DFT results

Formula & Space group & Functional & Remark & Absorption threshold for vertical transitions at α = 1 μm⁻¹ [eV] & Theoretical optical absorption onset relative to E$_g$ [eV] & Absorption threshold for vertical transitions at α = 10 μm⁻¹ [eV] & α$_{direct}$ at λ = 589 nm [per μm] & Ideal PCE at 0.5 μm absorber thickness (direct transitions only) [%] \\
\hline
C$_{19}$H$_{17}$NO$_2$ & P-1 & r2SCAN+rVV10 shifted to the HSE06 gap & - & 4.65 & 0.04 & 5.63 & 0.00 & 0.0 \\
CsNiTiOF5 & Imma & r2SCAN+U shifted to the HSE06 gap & - & 4.58 & 0.03 & 4.87 & 0.00 & 0.0 \\
C$_8$H$_{18}$N$_2$O$_{12}$Se$_2$V$_2$ & P-1 & r2SCAN+U+rVV10 shifted to the HSE06 gap & - & 3.96 & 0.03 & 5.67 & 0.00 & 0.0 \\
MoTe$_2$O$_7$ & P2$_1$/c & r2SCAN shifted to the HSE06 gap & - & 4.12 & 0.08 & 4.23 & 0.00 & 0.0 \\
C15H23NO & C2 & r2SCAN+rVV10 shifted to the HSE06 gap & - & 5.14 & 0.04 & 5.27 & 0.00 & 0.0 \\
CsCO2N6 & P21/c & r2SCAN shifted to the HSE06 gap & - & 4.51 & 0.01 & 4.54 & 0.00 & 0.0 \\
BaPr2ZnO5 & I4/mcm & r2SCAN shifted to the HSE06 gap & 4f levels left out & 5.28 & 0.80 & 5.67 & 0.00 & 0.0 \\
MgCl$_2$·H$_2$O & Pnma & r2SCAN+rVV10 shifted to the HSE06 gap & - & 7.13 & 0.06 & 7.80 & 0.00 & 0.0 \\
VK$_2$Cl$_4$F & P4/mmm & r2SCAN+U+rVV10 shifted to the HSE06 gap & - & 4.30 & 1.10 & 4.65 & 0.00 & 0.0 \\
C26H36B10O8 & P-1 & r2SCAN+rVV10 shifted to the HSE06 gap & - & 4.54 & 0.10 & 4.58 & 0.00 & 0.0 \\
CoHoTlCl$_6$ & P312 & r2SCAN+U+rVV10 shifted to the HSE06 gap & 4f levels left out & 4.60 & 0.76 & 5.70 & 0.00 & 0.0 \\
CaLiCs$_2$Cl$_5$ & Cmc2$_1$ & r2SCAN+rVV10 shifted to the HSE06 gap & - & 6.68 & 0.23 & 7.48 & 0.00 & 0.0 \\